Calculations on a N–N defect pair (N_O–N_O) in InGaZnO4 in P2/m (cation-ordered structure, lowest-energy configuration for each charge state) with hybrid DFT (HSE06) (remark: its two charges lie on unlike sites or axes; not checked against measurements) yield a (+/−) CTL above the VBM of 2.19 eV, a d(E_T − E_V)/dp, +1/-1 level of -3 meV/GPa and a pressure coefficient of E_C − ε(+1/-1) of 26 meV/GPa.

With DFT (r2SCAN), we obtain for a divacancy (V2) (Va_Si–Va_Si) in diamond cubic Si (M_tot = 1 μ_B at q = -1, M_tot = 0 μ_B at q = -2) (remark: the spin is unsure; may be a broken-symmetry spin state; this method missed its lab check) a (−/2−) CTL above the VBM of 0.70 eV and a (−/2−) CTL below the CBM of 0.07 eV.